cubic Y2O3 in Ia-3, Sb on Y's site, charge +1, spin 1/2, on the Y site with 6 O at a mean 2.28 Å, about C3 symmetry, nucleus: Sb with 6 O at 2.12 to 2.22 Å, part of the defect and with the most spin by PBEsol on HSE06 geometries (remark: this charge is never the stable one; the isotropic part lacks core polarization; in a test radical the isotropic part was over 25% off the all-electron value) => isotropic ¹²¹Sb hyperfine coupling a 13348 MHz, axial ¹²¹Sb hyperfine coupling b (A∥ = a + 2b) 14.5 MHz
cassiterite (O2Sn), Ga-Sb pair (GaSn–SbSn), charge +1, spin 1/2, about Cs symmetry, nucleus: Sb with 6 O at 1.97 to 2.01 Å, part of the defect, 4.88 Å from the atom with the most spin by PBEsol on HSE06 geometries (remark: the isotropic part lacks core polarization; in a test radical the isotropic part was over 25% off the all-electron value) => isotropic ¹²¹Sb hyperfine coupling a -6.56 MHz, axial ¹²¹Sb hyperfine coupling b (A∥ = a + 2b) 0.13 MHz
Si, Au-Sb pair (AuSi–SbSi), charge 0, spin 1, about C3v symmetry, nucleus: Sb with 3 Si at 2.52 to 2.53 Å and 1 Au at 2.62 Å, part of the defect, 2.62 Å from the atom with the most spin by DD-PBE0 on HSE06 geometries (remark: the ground state is unsure; rough, as it's sensitive to the k-mesh; the isotropic part lacks core polarization) => isotropic ¹²¹Sb hyperfine coupling a -72.8 MHz, axial ¹²¹Sb hyperfine coupling b (A∥ = a + 2b) -2.06 MHz